DFT (r2SCAN) gives a neutral Zr-on-Zn antisite in ZrAgZnSn [Pmmm] (32-atom cell, from the pure elements) a formation energy E_f of 0.2 eV. DFT (r2SCAN) gives TiLiTe2(10-10) surface [P-3m1] (slab thickness = 10.1 Å) a net magnetization of 0.2 Bohr magnetons per atom. DFT (PBEsol) predicts that Sc3Ag2Ga4 [C2/m] has a density of states within about 0.2 eV of the Fermi energy of 0.592 states/eV per atom, an arithmetic mean of the Voigt and Reuss shear moduli of 54.25 GPa, an aggregate Young's modulus Y (VRH) of 136.4 GPa, a Poisson's ratio νH in the Hill approximation of 0.257, a longitudinal acoustic velocity (polycrystalline average) of 5.032 km s⁻¹ and a polycrystalline transverse sound velocity of 2.879 km s⁻¹. BEEF-vdW gives Y2MgTe4(001) surface [C2/m] (slab thickness = 13.1 Å) a valence band maximum below the vacuum level of 4.8 eV. DFT (PBEsol) predicts that Al2CoMn2B2 [Cmmm] has a minimum optical phonon frequency ω_min at the Γ point (imaginary modes negative) of 158.7 cm-1. hybrid DFT (HSE06) predicts that a (110) film of Al2FeMn (thickness ≈ 8 Å) (remark: doubtful) has a work function Φ of 4.6 eV. DFT (r2SCAN) gives a neutral Ni-on-Pd antisite (Ni_Pd) in Ni7Pd [Fm-3m] (32 atoms/cell) a density of states within about 0.4 eV of the Fermi energy of 1.189 states/eV per atom, a near-EF spin polarization of -76.73 % and a largest local magnetic moment (spin contribution) of 0.861 μB. DFT-LDA predicts that ordered BaMgSi0.5Ge0.5 [Pmc21] has a volume of 26 A^3/atom. rev-vdW-DF2 gives D024 Pd3Ti [P63/mmc] a density of states within about 0.4 eV of the Fermi energy of 0.540 states/eV per atom. MACE-MPA-0 (machine-learned potential) gives AuRh2Hf2 [P4/mbm] a minimum optical phonon frequency ω_min at the Γ point (imaginary modes negative) of 32.58 cm-1. DFT-LDA predicts that a (001) film of Al2NiSc (around 13 angstroms thick, outermost aluminum swapped out for zinc) (remark: doubtful: the average over energy may be far from the value at the Fermi level itself, and can even change the other way) has a density of states within about 0.2 eV of the Fermi energy of 0.600 states/eV per atom. HSE06+D3(BJ) gives a neutral Ta-on-Hf antisite (Ta_Hf) (site 3 of 4) in TaHf4SSe9 [P1] (30-site supercell, all Δμ = 0 relative to the elemental phases) (remark: doubtful: it includes the strain energy of another functional's geometry) a formation energy E_f of 2.0 eV. vdW-DF3-opt2 predicts that BaLiP(11-20) surface [P63/mmc] (slab thickness = 11.2 Å) has a valence band maximum below the vacuum level of 3.3 eV. DFT (PBEsol) predicts that a sheet of HfSeH2 [R-3m] (N = 3 layers) has a harmonic mean of the directional hole effective masses of 0.626 m_e. hybrid DFT (HSE06) predicts that Mo on the Cd site (Mo_Cd) in chalcopyrite cadmium germanium arsenide (1 out of 8) (remark: doubtful: it includes the strain energy of another functional's geometry) has a substitution energy of 2.3 eV. N12 gives the (10-10) surface of Rh2Ga2Ge [P-3m1] (7.2 Å film) (remark: doubtful) a density of states within about 0.2 eV of the Fermi energy of 0.509 states/eV per atom.